MnNi2AuN in P4/mmm was studied in r²SCAN, where its mean Bader charge (Mn) equals 1.18 e, its mean Bader charge (Ni) equals 0.48 e, its mean Bader charge (Au) equals -0.78 e and its mean Bader charge (N) equals -1.37 e. Within r²SCAN, LiBO2 in I-42d is found to have a mean Bader charge (Li) of 0.89 e, a mean Bader charge (B) of 2.43 e and a mean Bader charge (O) of -1.66 e.